Computed values

formula	space group	case	theory	result
calcium magnesium titanium oxide CaMgTi2O6	Pmn21	-	r²SCAN	mean atomic volume 10.5 A^3/atom
Y4SeTe5	C2/m	-	MACE-MPA-0 (machine-learned potential)	mean atomic volume 34.5 A^3/atom
Ga3AlS4Br4	Cm	-	evGW@r2SCAN	computed VBM–CBM gap 5.03 eV
ZnMgSi2P4O16	C2/m	-	SevenNet-0 (machine-learned potential)	Voigt–Reuss–Hill shear modulus 64.48 GPa; polycrystalline Young's modulus (Hill) 154.5 GPa; Voigt-Reuss-Hill Poisson ratio ν_VRH 0.198; polycrystalline P-wave velocity 7.044 km/s; S-wave velocity of the polycrystalline material 4.324 km/s; Debye temperature (elastic) 647.9 K
platinum tungsten selenide PtWSe4	C2/m	-	rVV10	density ρ 8.214 g/cm3; average nearest-neighbor distance 2.576 Å; cell parameter a 12.10 Å; cell length b 3.597 Å; length of lattice vector c 6.574 Å; β (conventional cell) 101.0 degrees
high-pressure clinoenstatite (MgSiO3)	C2/c	-	revTPSS	median energy of optical excitations 12.68 eV
Ag2CuPS4	Aem2	-	LDA	computed VBM–CBM gap 0.92 eV
C14H8Hg2I4S6	P-1	+2.25% biaxial strain in the (001) plane	HSE06+D3	computed VBM–CBM gap 2.72 eV